Simulation summary

[rev-vdW-DF2 on r²SCAN+rVV10 geometries] amorphous SiO2, one Xe atom (remark: not checked against measurements; a learned potential made the glass): E_sol (most stable site, vs. free gas, < 0 if bound, median of 5 cells) = -0.22 eV